First-principles data

## Al3GaN4 in P-43m
PET-OMAD-S (machine-learned potential) results
energy of mixing from GaN and AlN in the F-43m structure: -2.099 meV/atom